First-principles data

When gaseous ScH(iPr)2 (name: hydridodiisopropylscandium) is calculated with B2GP-PLYP-D3(BJ)//ωB97X-D3(BJ) (remark: not checked against measurements), the vertical ionization energy is 7.60 eV, the adiabatic ionization energy is 6.96 eV, the adiabatic electron affinity (the anion is rearranged) is 0.44 eV and the anion vertical detachment energy (the anion is rearranged) is 0.81 eV. We ran HSE06 hybrid DFT on a Si3≡Si• dangling bond near the Al2O3/Si(001) interface (0.5 Å into the Si from interface 2, the lower (001) face of Si against Al2O3, total charge 0, reaction: among the atoms of Si-Cl + H2O, a step that breaks Si-Cl, Al-O and O-H and forms Si-O, Al-Cl and O-H) (remark: one path at one site in one model; a more direct path may be much lower; more than one step, with one saddle converged; not checked against measurements) and found that its forward barrier is 0.55 eV. We ran r2SCAN ΔSCF on HSE06 geometries on an N atom (bonded to 1 Si at 1.78 Å, 1 Al at 1.92 Å and 2 Ga at 1.99 to 2.07 Å; 0.0 Å from the defect's centre; 0.6 Å into the Al0.25Ga0.75N from the interface at the N face (000-1) of Al0.25Ga0.75N) at an N dangling bond (backed by two Ga and one Al) (charge +1; 0.6 Å into the Al0.25Ga0.75N from the interface at the N face (000-1) of Al0.25Ga0.75N) in a stack of Si3N4 on the polar faces of Al0.25Ga0.75N (remark: atoms' shifts narrowly missed their lab check; one small model of the interface; the defect has rebonded away from its first site) and found that its core-level N 1s binding-energy shift (relative to the same atom without the defect) is 0.17 eV. We ran HSE06 on r2SCAN geometries on substitutionally Cl-doped MgZnO2 (Pmc21, 3.12% of O sites, 1.3×10²¹ cm⁻³) (ordered alloy, periodic array of neutral dopants, site beside 2 Mg and 2 Zn, at the undoped r2SCAN lattice, site symmetry m, no spin-orbit coupling) (remark: not checked against measurements; another form is close in energy, and other methods may prefer it) and found that its Fermi level above the conduction band edge (undoped host with as many electrons in jellium) is 1.144 eV. We ran rev-vdW-DF2 on the band of the scissor of NH2 bonded to Si (mixed with the scissor of NH2 bonded to Hf and Si; the higher in wavenumber of 2 such; one mode per cell) at the reacting site after the step N-H* + Hf(NMe2)4 → N-Hf(NMe2)3* + HNMe2 on β-Si3N4(10-10) covered with NH2 (4.5 nm⁻²) and NH (4.5 nm⁻²) (slab model with a cell area of 1.3 nm²) (remark: such values missed their lab check in r2SCAN+rVV10; the product may have lower forms) and found that its harmonic wavenumber is 1554 cm-1. When an O atom (neighbours Ga at 1.85 Å (which has 5 O), Ga at 1.87 Å (5 O), Ga at 1.99 Å (5 O)) in a-In–Ga–Zn–O with cation ratio In:Ga:Zn = 1:4:1 (quenched structure 5, no defects, broadening of 1 eV, energy axis shifted so the ZnO peak matches experiment) is calculated with LAK with a full core hole on r2SCAN geometries (remark: such values missed their lab check; a learned potential made the glass), the onset of the O K-edge absorption (where the cross-section reaches 0.25 Mb) is 532.72 eV, the centroid of the O K-edge absorption (over 528 to 548 eV) is 538.82 eV, the peak energy of the O K-edge absorption (1st of 3 peaks) is 534.9 eV, the peak energy of the O K-edge absorption (2nd of 3 peaks) is 538.1 eV and the peak energy of the O K-edge absorption (3rd of 3 peaks) is 540.3 eV. When an O atom (neighbours Ga at 1.75 Å (which has 3 O), Ga at 1.81 Å (4 O); 2.66 Å from the defect) at an O vacancy (charge +2; the missing O was bonded to 3 Ga; nearest metals Ga at 2.4 Å, Ga at 2.5 Å, Ga at 2.7 Å, Ga at 3.1 Å and Ga at 3.7 Å) in Ga2O3 with an amorphous structure (broadening of 1 eV, energy axis shifted so the ZnO peak matches experiment) is calculated with r2SCAN with a full core hole (remark: not checked against measurements; a learned potential made the glass; includes a lasting rearrangement of the glass), the peak cross-section of the O K-edge absorption (1st of 4 peaks) is 0.52 Mb, the peak cross-section of the O K-edge absorption (2nd of 4 peaks) is 0.70 Mb, the peak cross-section of the O K-edge absorption (3rd of 4 peaks) is 1.01 Mb and the peak cross-section of the O K-edge absorption (4th of 4 peaks) is 0.63 Mb. We ran r2SCAN on HSE06 geometries on the Mg_Al–Cl_O center in sapphire (Al2O3) (charge +1, spin 1/2, about C1 symmetry, nucleus: Al with 6 O at 1.86 to 1.96 Å, 1.96 Å from the atom with the most spin) (remark: this charge is never the stable one; the isotropic part lacks core polarization) and found that its isotropic ²⁷Al hyperfine coupling a is -13.4 MHz and its axial ²⁷Al hyperfine coupling b (A∥ = a + 2b) is 0.69 MHz. When Ag_In in InP (spin-polarized, total moment 1 μB at charge state -1 and 0 μB at charge state -2) is calculated with HISS (remark: this method missed its lab check), the transition level above valence band (-1/-2) is 0.76 eV and the transition level below conduction band (-1/-2) is 0.97 eV. We ran r2SCAN meta-GGA on the Vac_Ca–Be_Ca center in fluorite CaF2 (in the lowest-lying minimum on its diffusion path) (remark: an unsure charge correction; not checked against measurements) and found that its relaxation volume (charge -2, Fermi level at the valence band top) is 14.4 Å³ and its relaxation volume (charge -2, Fermi level at the conduction band bottom) is -7.1 Å³. We ran harmonic transition-state theory on RPBE//rev-vdW-DF2 on the reaction Ni(Cp)* + H* → Ni* + CpH* on Ni(111) (remark: the saddle is only one stage's, and another may be higher; DFT didn't follow the whole path) and found that its log10 of the forward rate constant in s⁻¹ (200 °C, per site at unit coverages) is -7.2, its log10 of the forward rate constant in s⁻¹ (300 °C, per site at unit coverages) is -3.8, its log10 of the forward rate constant in s⁻¹ (400 °C, per site at unit coverages) is -1.5 and its log10 of the backward rate constant in s⁻¹ (300 °C, per site at unit coverages) is 8.8. We ran rev-vdW-DF2 on an ordered monolayer of the amine C4H11N (R-NH2 → RNH2*, R = butyl) on uncovered (10-10) surface of hexagonal wurtzite-type ZnO (remark: not checked against measurements; a small difference, which magnifies errors) and found that its reaction energy per added molecule (on going from 2.98 to 3.98 per nm², negative if favourable) is -1.0 eV and its reaction energy per added molecule (on going from 3.98 to 4.47 per nm², negative if favourable) is -0.8 eV. We ran r2SCAN+rVV10 on the band of the rock of CH3 bonded to Si (the 3rd highest in wavenumber of 3 such; one mode per cell) at the reacting site before the step O-SiMe3* + Al2Me6 → O-Al2Me5* + SiMe4 (earlier: SiMe3(NMe2) binds at O-H and loses NMe2 as HNMe2) on SiO2(101) (α-cristobalite, 4.9 single silanols/nm²) (slab model with a cell area of 1.6 nm²) (remark: not checked against measurements) and found that its infrared intensity (per cell, field normal to the surface) is 0.0 km/mol. When the aqueous oxidation of the Si-Ge bond in Si(GeH3)3-GeH3, a cluster model of SiGe, by peracetic acid with HF (one-step oxidation by 1 molar preassociated etchant with 3 added explicit waters) is calculated with ωB97M-V/SMD//B3LYP-D4 (remark: this method missed its lab check), the electronic energy of the reactant complex relative to the separated reactants is -32.9 kJ/mol, the electronic energy of the transition state relative to the separated reactants (Si-O forms, Ge-O forms, Si-Ge breaks, O-O breaks and 3 H transfers) is 74.9 kJ/mol and the electronic energy of the product complex relative to the separated reactants is -446.9 kJ/mol. When an O atom (bonded to 2 In and 1 Ga; 3.60 Å from the defect) at an O vacancy with one H 3.7 Å away (charge -1; as H on metal; the missing O was bonded to 1 In, 1 Ga and 2 Zn; the metals nearest to the vacant site are Zn at 1.6 Å, In at 2.0 Å, In at 2.2 Å, Zn at 2.3 Å and Ga at 3.0 Å) in a-In–Ga–Zn–O with cation ratio In:Ga:Zn = 4:2:3 is calculated with r2SCAN meta-GGA (remark: such values missed their lab check; a learned potential made the glass; it may ionize in a larger cell; metals trap two of the electrons, and in HSE06 such forms are almost never as stable as charge +1; the sign means little, as η is near 1), the quadrupole coupling C_Q of ¹⁷O is -5.14 MHz and the field-gradient asymmetry η is 0.97. When the N_i–Ge_Si center in Si (spin magnetic moments of 1 and 0 μB in charge states 0 and -1, respectively, metastable in charge state 0) is calculated with HISS (remark: such values missed their lab check), the emission width at 0 K (electron capture at charge 0) is 0.12 eV and the emission width at 0 K (hole capture at charge -1) is 0.06 eV.